When the neutral Pd vacancy in ZrPdSb (Pnma) (24-atom host supercell, chemical potentials taken from the elemental phases) is calculated with HSE06 (remark: doubtful: it includes the strain energy of another functional's geometry), the formation enthalpy is 1.34 eV.
When the neutral Mg vacancy (site 3 of 4) in Ca3Mg7Ag4 (C2/m) (42-atom host supercell, chemical potentials taken from the elemental phases) is calculated with PBEsol, the formation enthalpy is 1.11 eV.